At the r²SCAN level, CrCuGeS₄ (Imma, #74) shows a ΔE to next VB (same spin) of 0.00 eV.
According to r2SCAN+rVV10, lithium indium protactinium chloride (LiInPaCl₆) (P3̄1c, #163) has a ΔE to next VB (same spin) of 0.00 eV and an energy offset to the valence-band maximum of the other spin channel of 1.31 eV.
According to r²SCAN, PrRuO3 (Pnma) has a ΔE to next VB (same spin) of 0.00 eV.
According to r2SCAN+rVV10, rubidium bismuth plutonium telluride (Rb₂BiPuTe₄) (P2/m, #10) has a ΔE to next VB (same spin) of 0.22 eV.